## Rb2S3 (rubidium sulfide) [Cmc2_1], (010) facet, outermost layer S, subsurface 2 S, from the bulk band edges
DFT-HSE06 results
electron affinity: 2.79 eV